DFT results

CsTe (Pbam), Bi substituting for Te, 1 in 16 by r2SCAN meta-GGA → total magnetic moment per cell 1 μ_B, maximum local spin moment 0.297 μ_B
rhombohedral TaLi₇O₆ (R3), Pt_{Li} center (site 1 of 3), 1 in 28 by mBEEF → total magnetic moment per cell 1 μ_B, maximum local spin moment 0.625 μ_B
orthorhombic SnNa₂Br₄ (Cmmm), Tl_{Sn} center, 1 in 4 by SCAN+rVV10 → total magnetic moment per cell 1 μ_B, maximum local spin moment 0.290 μ_B
CrO2F2 (P21/c), Nb substituting for Cr, 1 in 8 by rVV10 → total magnetic moment per cell 1 μ_B, maximum local spin moment 0.480 μ_B